Simulation summary

r2SCAN-L gives a neutral Y vacancy (V_Y) (next to 3 As, 1 Ge and 2 S) in Y₈GeAs₄S₃ (R3̄m, #166) (pure-element reservoirs, 32-atom supercell) (remark: doubtful: it includes the strain energy of another functional's geometry) an energy of formation of 4.00 eV.
SevenNet-l3i5 (machine-learned potential) predicts that a neutral Ce antisite on the Ni site (Ce_Ni) in CeNi₂Al₃ (P6/mmm, #191) (pure-element reservoirs, 36-atom supercell) has an energy of formation of 3.27 eV.